With r2SCAN meta-GGA, we obtain for V3Al2C [P4132] a formation energy of -0.5 eV/atom.
Calculations on Co1 Te1 [P63/mmc] with r2SCAN+rVV10 yield a formation energy of -0.1 eV/atom. As measured, Co1 Te1 (P63/mmc) has a formation enthalpy of -38 kJ/mol, or -0.197 eV/atom (298 K).
Calculations on C1 Sc1 Ta1 [R-3m] with r2SCAN meta-GGA yield a formation energy of -0.6 eV/atom.
With HSE06 hybrid DFT, we obtain for Ba1 Hg1 O2 [R-3m] a formation energy of -1.7 eV/atom.
With r2SCAN meta-GGA, we obtain for Hf3 Ir2 Mn1 [Cmmm] a formation energy of -0.7 eV/atom.
Calculations on ThHf2Fe9 [R-3m] with r2SCAN meta-GGA yield a formation energy of -0.1 eV/atom.
With r2SCAN+rVV10, we obtain for C4 Cu1 K3 N4 [R3c] a formation energy of -0.3 eV/atom.
With optB86b-vdW, we obtain for Sr1 Tl2 [P63/mmc] a formation energy of -0.4 eV/atom.
With r2SCAN meta-GGA, we obtain for B2 Ni1 W1 [Amm2] a formation energy of -0.2 eV/atom.
With r2SCAN meta-GGA, we obtain for In4 Sr1 [C2/m] a formation energy of -0.4 eV/atom.
With r2SCAN meta-GGA, we obtain for Cu2 Ge1 S2 Te2 Zn1 [Pmn21] a formation energy of -0.4 eV/atom.
With r2SCAN+U, we obtain for Cr1 K2 O3 [Cmc21] a formation energy of -2.0 eV/atom.
With r2SCAN meta-GGA, we obtain for N4 Ti1 Y3 [Cmmm] a formation energy of -1.8 eV/atom.
With r2SCAN+U, we obtain for LaMoO3 [Pnma] a formation energy of -3.0 eV/atom.
Calculations on Gd2InSbO7 [Imma] with r2SCAN meta-GGA yield a formation energy of -2.7 eV/atom.
Calculations on Ba3 Ge2 Zn2 [Immm] with r2SCAN meta-GGA yield a formation energy of -0.5 eV/atom.
With r2SCAN+rVV10, we obtain for CoTaTe5 [Cmcm] a formation energy of -0.3 eV/atom.
Calculations on Co2 Pr4 Sn5 [C2/m] with r2SCAN meta-GGA yield a formation energy of -0.6 eV/atom.
With r2SCANh, we obtain for Al2 Ca3 O6 [I4/mmm] a formation energy of -3.3 eV/atom. Experiment gives Al2 Ca3 O6 (Pa-3) a formation enthalpy of -3561 kJ/mol, or -3.355 eV/atom (298 K).
With r2SCAN meta-GGA, we obtain for F6 Li2 V1 [P42/mnm] a formation energy of -3.2 eV/atom.
With r2SCAN meta-GGA, we obtain for Lu3Ga5O12 [Ia-3d] a formation energy of -2.8 eV/atom.
Calculations on Ni3 S2 [R32] with r2SCAN meta-GGA yield a formation energy of -0.4 eV/atom. Measurements on it find a formation enthalpy of -47.5 kcal/mol, or -0.412 eV/atom (298 K, H2-H2S equilibrium).
Calculations on Al1 Cu1 Hg2 Se4 [I-42m] with r2SCAN+rVV10 yield a formation energy of -0.5 eV/atom.
With r2SCAN meta-GGA, we obtain for Cs1 Pr1 S2 [R-3m] a formation energy of -2.1 eV/atom.
Calculations on B2 Na3 Pt7 [R-3m] with r2SCAN meta-GGA yield a formation energy of -0.5 eV/atom.
Calculations on γ-Ti3O5 with r2SCAN meta-GGA yield a formation energy of -3.2 eV/atom. Experimentally, Ti3O5 (α) has a formation enthalpy of -2460 kJ/mol (298 K).
With r2SCAN meta-GGA, we obtain for Bi1 Mg14 Sn1 [P-6m2] a formation energy of 0.0 eV/atom.
With HSE06 hybrid DFT, we obtain for Mg2ZnAs2 [P3m1] a formation energy of -0.6 eV/atom.
With r2SCAN meta-GGA, we obtain for Au1 Se1 Y2 [Cmcm] a formation energy of -1.5 eV/atom.
With r2SCAN meta-GGA, we obtain for C4 Sc3 V1 [Immm] a formation energy of -0.6 eV/atom.
Calculations on Cr1 Pr1 Se3 [Pnma] with r2SCAN+rVV10 yield a formation energy of -1.5 eV/atom.
With r2SCAN+rVV10, we obtain for ordered MgSe0.5S0.5 [R-3m] a formation energy of -1.6 eV/atom.